With LDA, we obtain for the (11-20) surface of GaBNSb in R3m (3.5 Å film) (remark: doubtful: it includes the strain energy of another functional's geometry) an E$_{surf}$ of 0.43 J/m².
With PBE, we obtain for a (100) slab of tetragonal LaOCl (t$_{film}$ = 10.3 Å) an E$_{surf}$ of 0.63 J/m².
With SevenNet-l3i5 (machine-learned potential), we obtain for a (100) slab of orthorhombic BaZnOS in Cmcm (t$_{film}$ = 9.8 Å) an E$_{surf}$ of 0.55 J/m².
With PBE, we obtain for a (001) slab of monoclinic CoSb$_{2}$ (t$_{film}$ = 8.8 Å) an E$_{surf}$ of 0.79 J/m².